Compound & Symmetry & Case & Theory & Remark & Result \\
\hline
reaction Ir(EtCp)(chd)(g) + 9/4 CH3OH(g) → Ir(s) + 13/2 C2H4(g) + 9/4 CO(g) & - & chd: 1,3-cyclohexadiene & CCSD(T) with measured sublimation enthalpies & - & ΔH$_{rxn}$(298 K) 3.73 eV \\
structurally rearranged amorphous Si$_{3}$N$_{4}$ surface bearing NH$_{2}$ and NH groups & - & one impact of a neutral 5 eV H atom, incident along the normal, on a line that passes 1.12 Å from N 4.2 Å below the top and 0.41 Å from Si 5.2 Å below the top, slab at 0 K, at the moment of the greatest force on the projectile & PBEsol on r²SCAN geometries & not checked against measurements; one trajectory, not a mean; a learned potential made the glass & E$_{pot}$ − E$_{pot}$(slab at rest, projectile at ∞) 3.55 eV \\
clean Si-Co-Si trilayer-terminated CoSi$_{2}$(111) & - & surface Si atom (bonded to 3 Co, and to N of the adsorbate; 0.1 Å above the adsorbate-free surface's top heavy atom) beside intact adsorbed ZrCp(NMe2)3, coverage 0.91 per nm² & r²SCAN ΔSCF on r²SCAN+rVV10 geometries & its lab check passed, but had no case like this & Si 2p3/2 core-level binding energy relative to E$_{F}$ (calibrated against one experimental peak) 99.36 eV; Si 2p3/2 chemical shift referenced to the substrate's own Si 2p3/2 line -0.03 eV; Si 2p3/2 core-level shift excluding final-state screening, relative to the same line of the substrate -0.03 eV; core-hole screening contribution to the Si 2p3/2 BE shift relative to the substrate signal 0.00 eV \\
Hf in place of one Al atom 4.2 Å below the Al/Ni-terminated NiAl(110) surface & - & - & BEEF-vdW on rescaled rev-vdW-DF2 geometries & the same calculation in rev-vdW-DF2 missed its lab check on pure metals & energy to replace one aluminum atom with hafnium using the elemental solids as reservoirs 0.81 eV \\
YAl$_{3}$N$_{4}$ & Cm & point defect $\mathrm{Si_{N}}$, an ordered alloy, on the 2a site with 4 Al neighbours at a mean 2.02 Å & r²SCAN with HSE06 band edges & a lower state may be missing; an unsure finite-size correction; the host's gap may be too narrow; this method missed its lab check & (5+/4+) level relative to the valence band maximum 1.35 eV; (5+/4+) level's depth below the conduction band minimum 2.36 eV \\
lutetium-doped wurtzite AlN (16.7% of cation sites) & - & (0001) film at +2% biaxial strain, one quasi-random Al40Lu8N48 cell & r²SCAN+rVV10 & not checked against measurements & a 3.271 Å; lattice parameter c 4.959 Å \\
surface reaction CH$_{2}$NCH$_{2}$_ads → CH$_{2}$NCH_ads + H_ads on single-crystal Cu(111) & - & - & r²SCAN+rVV10//rev-vdW-DF2 & the same calculation in rev-vdW-DF2 missed its lab check & forward activation barrier from the adsorbed reactant 1.32 eV \\
fcc Cu(111)/TiN(111)/fcc Cu(111) junction with 11 atomic layers of N-terminated rock-salt TiN & - & listed from the bottom up, matched at 13:9:13 surface cells, strained by up to 1%, each crystal's close-packed rows turned from the last one's by 14° then 14°, the two leads aligned & r2SCAN & this method missed its lab check; an idealized interface & W$_{ad}$ between the TiN and the upper Cu 1.85 J/m^2 \\
Sb interstitial in a-Si$_{3}$N$_{4}$ & - & charge -1, Fermi level at mid-gap, mean over cells' lowest sites & HSE06 on r²SCAN geometries & not checked against measurements; a learned potential made the glass; the guest binds to a flaw of the glass in some cells & incorporation energy relative to an isolated Sb atom 1.34 eV \\
CoCl2(10-14) & - & reaction Co* + 2 Cl* + HNMe2(g) → Co vacancy + CoCl(NMe2)(g) + HCl(g) at a top Co atom (originally bonded to 5 Cl), 1.49 nm² cell & r²SCAN+rVV10 & this method missed its lab check on which materials etch & overall reaction energy per atom removed 3.69 eV \\
gaseous TiI2⁺ & - & doublet, cation of: titanium diiodide & ωB97X-D3(BJ) & - & harmonic wavenumber of normal mode 1 of 3 in order of increasing frequency 48 cm^-1; harmonic wavenumber of normal mode 2 of 3 in order of increasing frequency 307 cm^-1; harmonic wavenumber of normal mode 3 of 3 in order of increasing frequency 399 cm^-1 \\
single Ru atom on unsupported graphene with one V_C point defect & - & where it lands, in a periodic sheet of 71 atoms & r²SCAN+rVV10 & - & work function on the adatom side of the sheet 3.82 eV \\
gas-phase reaction GaBr3(NH2Me) → GaBr3 + MeNH2 & - & - & a collision-limit estimate on ωB97M-V//PBE0-D3(BJ) & not checked against measurements & upper bound on log10(k∞/s⁻¹) at 200 °C 2.8; upper bound on log10(k∞/s⁻¹) at 300 °C 5.5; upper bound on log10(k∞/s⁻¹) at 400 °C 7.4 \\
the aqueous cleavage of the Si-O bond of Si(OH)3-OSiF3 (a cluster model of SiO2) by water (helped by H3PO4) & - & 3 further explicit waters, etchant at 1 mol/L, associative path & ωB97M-V/SMD//B3LYP-D4 & this method missed its lab check & gas-phase electronic energy component of the Gibbs free energy of activation at 25 °C -31.0 kJ/mol; continuum solvation term of the activation Gibbs energy ΔG‡ at 25 °C 32.7 kJ/mol; ZPE contribution to ΔG‡ at 25 °C 13.0 kJ/mol; thermal enthalpy component of the free energy barrier at 25 °C -6.7 kJ/mol; entropy correction (-TΔS) to the Gibbs activation energy at 25 °C 70.6 kJ/mol \\
SnF$_{4}$ bulk & I4/mmm & etch reaction SnF4(s) + CH4(g) → SnF3(CH3)(g) + HF(g) & HSE06-D3(BJ)//r²SCAN+rVV10 & only r2SCAN+rVV10 has a lab check's verdict & overall reaction energy per atom removed 1.90 eV \\
hcp Ru (21$\bar{3}$1) twin boundary, Al segregant & - & one solute atom per 0.93 nm² & RPBE & only its sign in r2SCAN was checked against measurements & Rice-Wang change in cleavage work per impurity atom (negative when embrittling), impurity at its minimum-energy site on either cleaved surface -0.74 eV \\